Task: estimate the DFT-PBEsol result for orthorhombic PbBi$_2$RuO$_6$ (Pmm2, orthorhombic).
Answer: electronic density of states near the Fermi level (within about 0.2 eV) 0.224 states/eV per atom

Task: estimate the DFT-PBEsol result for orthorhombic Ta$_3$NbO$_{10}$ (Amm2, orthorhombic) ((001) in-plane biaxial strain of +1.6%, no out-of-plane cell relaxation).
Answer: average nearest-neighbor distance 1.879 Å, shortest Ta–neighbor distance in the first coordination shell 1.877 Å and longest Ta bond length in the first coordination shell 1.997 Å

Task: estimate the DFT-r2SCAN result for tetragonal Ge$_2$TiSnO$_6$ (I4mm, tetragonal) (pressurized to 6 GPa).
Answer: lattice parameter along the a axis 5.298 Å, unit-cell parameter c 8.807 Å, ρ 5.479 g/cm3, average nearest-neighbor distance 1.946 Å and average Ti-site bond length (6 nearest neighbors) 1.974 Å

Task: estimate the r²SCAN0 result for Pb2YNbO6 (Fm-3m).
Answer: theoretical VBM–CBM gap 4.66 eV